a free-standing (100) film of 6 cation layers cut from antipolar orthorhombic (Pbca) HfO2, indexed on a 10.0 × 5.2 × 5.0 Å cell, with 2 H2O taken up on each face per 26 Å² cell; r2SCAN+rVV10 (remark: not checked against measurements); mean bond length of O bound to 4 cations (at the surface): 2.16 Å; mean Bader charge of O bound to 4 cations (at the surface): -1.33 e; mean bond length of OH bound to 1 cation (at the surface): 1.99 Å; mean Bader charge of OH bound to 1 cation (at the surface): -0.66 e; mean bond length of OH bound to 2 cations (at the surface): 2.14 Å; mean Bader charge of OH bound to 2 cations (at the surface): -0.67 e